PET-OMat-S (machine-learned potential) run on BaCuAlSi2 (I-4m2, tetragonal) (remark: without LO-TO splitting) finished: highest optical phonon frequency at Γ = 329 cm-1
r²SCAN run on Ba2Ni2SnSbGe4 (Amm2, orthorhombic) (remark: without LO-TO splitting) finished: highest optical phonon frequency at Γ = 193 cm-1
PET-MAD-S 1.6 (machine-learned potential) run on MoAs2 (C2/m), +1.6% biaxial strain in the (001) plane, other dimensions held (remark: without LO-TO splitting) finished: highest optical phonon frequency at Γ = 263 cm-1
GGA-PBEsol run on CaAg2SiSTe3 (Cm, monoclinic) (remark: without LO-TO splitting) finished: highest optical phonon frequency at Γ = 477 cm-1